First-principles data

| Crystal | Space group | Case | Functional | Result |
|---|---|---|---|---|
| MgAu2Bi | P4/mmm | (110) surface plane, d_slab = 7.3 Å | r2SCAN meta-GGA | ⟨dNN⟩ 2.862 Å; vertical distance between the film's topmost and bottommost nuclei 5.029 Å; shortest interatomic distance 2.731 Å |
| Rb2KAg3Sb2 | R-3m | - | r2SCAN meta-GGA | lattice parameter along the a axis 6.358 Å; unit-cell parameter c 22.91 Å |